Simulation summary

mBEEF run on Ta2CSb2 [R-3m], W replacing Ta, 1-in-14 replacement (remark: doubtful: it includes the strain energy of another functional's geometry) finished: energy of substitution = 1.19 eV
GGA-PBEsol run on CuCsF3 (1 0 0) surface [I4/mcm], 9.7 Å thick layer finished: E_vac − EF = 5.80 eV
GGA-PBEsol run on CuNiWTi [P4mm] (remark: doubtful: the average over energy may be far from the value at the Fermi level itself, and can even change the other way) finished: density of states within about 0.4 eV of the Fermi energy = 0.928 states/eV per atom
r²SCAN run on BSi2As [I-42d] finished: formation enthalpy = -0.09 eV per atom
WC run on CoAgRb2Cl6 (10-10) surface [P-3m1], 11.8 Å thick layer finished: computed smallest valence-to-conduction band gap at the same k-point = 0.833 eV
HSE run on Ni2Ir8V (1 0 0) surface [C2/m], 6.5 Å thick layer finished: computed band-gap energy = 0.00 eV
GGA-PBEsol run on Ru2Si [Pnma], Co replacing Ru (site 2 of 2), 1-in-16 replacement finished: energy of substitution = -0.01 eV
r²SCAN run on Ba2FeTaO6 [Fm-3m], Ni substituting for Fe, 1 in 4 (remark: not the ground state) finished: net magnetic moment of the simulation cell (spin only) = 16 Bohr magnetons, maximum site-projected spin moment = 4.082 Bohr magnetons
LDA run on ZrTiTe3 [P21/m] (remark: doubtful: it includes the strain energy of another functional's geometry) finished: formation enthalpy = -0.83 eV per atom
SevenNet-l3i5 (machine-learned potential) run on In3AsSSe2 [Pmn21] finished: min. optical phonon freq. at Γ (imag. as negative) = 18.34 1/cm
r2SCAN+SOC run on ordered In0.6Ga0.4Te (1 1 0) surface [I4/mmm], 9.1 Å thick layer (remark: doubtful: it includes the strain energy of another functional's geometry) finished: surface energy γ = 0.24 J m⁻²
r2SCAN+D4 run on Tl2O2ClBr [Pmm2], Se replacing Br, 1-in-4 replacement finished: net magnetic moment of the simulation cell (spin only) = 1 Bohr magnetons, maximum site-projected spin moment = 0.716 Bohr magnetons
r²SCAN run on Zn7Pd2Zr3 [C2/m], neutral vacancy on the Zr sublattice (15-fold site), 36 atoms per supercell finished: mean outward relaxation of the nearest neighbours around the defect = 0.006 Å, maximum atomic displacement in the host lattice = 0.300 Å
AM05 run on Ag2CaSi2 [I4/mmm] finished: density of states within about 0.4 eV of the Fermi energy = 0.291 states/eV per atom
r²SCAN run on Sr2GeO4 [P21/m] finished: shortest interatomic distance = 1.759 Å
MACE-MPA-0+D3(BJ) (machine-learned potential) run on Hf2ZrN2O3 [Amm2] finished: atomic volume = 14.1 Å³ per atom